Calculated properties

We ran HSE06 on an Y atom occupying a Hf lattice site in monoclinic HfO2 (space group P21/c) (total magnetic moment 1 μB for q = 0 and 0 μB for q = -1) (remark: the same atoms are lower as another defect; the host also self-traps holes; such energies were too low in their lab check) and found that its vertical photoionization energy (hole release from charge 0) is 1.76 eV.